DFT results

Compound  Space group  System  Theory  Remark  Result
Au3Pt  P-6m2  (11-20) slab, 5.6 Å film  r2SCAN  -  surface formation energy 1.3 J m⁻²
IrNi2Zn3Zr3  P-62m  (10-10) slab, 12.2 Å film  HSE06  -  calculated E_gap 0.0 eV
K4ZnAs2  R-3m  -  PBEsol  doubtful  mean high-frequency relative permittivity 5.112; long-wavelength refractive index n_∞ averaged over polarisation directions 2.261
AsLaSSr  R3m  -  PBEsol  -  lowest zone-centre optic mode frequency (negative when imaginary) 98.84 cm^-1
1T-titanium(IV) selenide  P-3m1  substitutional Lu on the Ti site (Lu_Ti), 25% Lu  vdW-DF  -  N(E) within ~0.4 eV of E_F 0.290 states/eV per atom
trilithium hexafluorovanadate (Li3VF6)  C2/c  -  vdW-DF2  doubtful  calculated max. energy gap near E_F 0.898 eV
Ag2GaGeSr  I4mm  -  PBEsol  -  enthalpy of formation -0.4 eV per atom
MoTa6W5  Immm  (010) slab, 6.8 Å film  r2SCAN  -  surface formation energy 3.2 J m⁻²
N2ScZr  P4/mmm  substitutional Sb on the Sc site (Sb_Sc), 1 in 8  r2SCAN  -  ΔE_sub 7.8 eV
ZrCrGe  P31m  -  LDA  -  N(E) within ~0.4 eV of E_F 0.682 states/eV per atom; spin polarisation of the electronic states near the Fermi level -2.65 %; maximum site-projected spin moment 2.252 μB
AgBS2  C2/c  -  PBEsol  without LO-TO splitting  ω_max(Γ) 806 cm^-1
Al2CuRu  Fm-3m  -  rev-vdW-DF2  -  N(E) within ~0.2 eV of E_F 0.399 states/eV per atom; Fermi velocity averaged over the Fermi surface 6.908 10⁵ m/s
SrPbSe2  P4/mmm  Bi substituting for Pb, 1 in 8  sX-LDA  -  maximum site-projected spin moment 0.350 μB
CaAuZn2  -  (010) film, about 10 Å thick (on the ordered crystal's own axes), with Sr for the outermost Ca  HSE06  -  calculated E_gap 0.0 eV
La4Mg3Zn  P4/mmm  neutral vacant Mg site (Va_Mg) (8-fold site), 32-atom cell  HSE06  -  N(E) within ~0.4 eV of E_F 0.892 states/eV per atom
La3STe2  P-3m1  neutral vacant La site (Va_La) (next to 6 Te), 24-atom cell, from the pure elements  PBEsol  -  defect formation enthalpy ΔH_f 1.7 eV
TiNi2Cu  Pmmn  (100) surface, 8.3 Å film  r²SCAN+rVV10  -  E_vac − E_F 4.7 eV
AlInV2O8  C2/m  -  r2SCAN  -  G_H 58.70 GPa; VRH-averaged elastic modulus E 148.4 GPa; InVO4–AlVO4 mixing energy (Cmcm endmembers as reference) -4.434 meV atom⁻¹; Hill-averaged Poisson ratio 0.264; v_L (polycrystal) 6.569 km s⁻¹; polycrystalline transverse sound velocity 3.720 km s⁻¹
AlNbO5Sr  C2/c  substitutional Sn on the Nb site (Sn_Nb), 1 in 4  DD-RSH-CAM  -  total spin magnetic moment of the cell 1 μB
Bi2ClO4Tm  P4/mmm  -  HSE06  -  maximum site-projected spin moment 1.946 μB
AgErTe2  P-421m  -  MVS  -  magnetic moment 0.8 Bohr magnetons per atom
CCu2K2Si3  I4mm  -  PBEsol  -  volume 34 Å³ per atom
Cu2HgS3SeSi  Cm  (010) slab, 3.9 Å film  PBEsol  -  VBM depth below vacuum 5.7 eV
AgAu2Ca3In3  P31m  neutral vacant Au site (Va_Au), 27-atom cell, from the pure elements  HSE06  doubtful: it includes the strain energy of another functional's geometry  defect formation enthalpy ΔH_f 1.6 eV
AuGaSe2  Pna21  (010) slab, 12.8 Å film  PBEsol  -  calculated smallest direct gap 1.068 eV
Al3Hf3NiPt2  P31m  neutral vacant Pt site (Va_Pt), 27-atom cell, from the pure elements  r2SCAN  -  defect formation enthalpy ΔH_f 3.7 eV
Co2NiSi5Ti  P3m1  substitutional Nb on the Ti site (Nb_Ti), 1 in 4  r2SCAN  -  N(E) within ~0.4 eV of E_F 0.364 states/eV per atom
yttrium hypocarbide (Y2C)  Fd-3m  (001) slab, 5.1 Å film  MS0  -  VBM depth below vacuum 2.8 eV
Al2Pd5Pu  C2/m  -  HISS  -  N(E) within ~0.4 eV of E_F 0.204 states/eV per atom; maximum site-projected spin moment 4.789 μB
BCPdY  -  slab model of the (100) surface, about 9 Å thick (on the ordered crystal's own axes)  r2SCAN  -  N(E) within ~0.2 eV of E_F 0.210 states/eV per atom
Ga5AlP5As  P1  Si substituting for P (site 5 of 5), 1 in 10  HSE06  -  ΔE_sub 1.8 eV
FeNb2Ta3  Cmmm  -  HSEsol  -  calculated E_gap 0.0 eV